Computed values

compound & system & theory & remark & result \\
\hline
electron-impact fragmentation of TaCl$_{2}$Br$_{2}$ gas into the cation TaClBr$_{2}$⁺ and the atomic anion Cl⁻ & - & CCSD(T)//ωB97X-D3(BJ) & not checked against measurements & thermochemical reaction threshold ΔE(0 K) 8.19 eV \\
isolated neutral Cr–Y atom pair & lowest-lying state found, taken as positive with the positive pole at Y & scalar-relativistic r2SCAN & - & net electric dipole at a pair distance of 2 Å 2.26 D; net electric dipole at a pair distance of 2.2 Å 1.93 D \\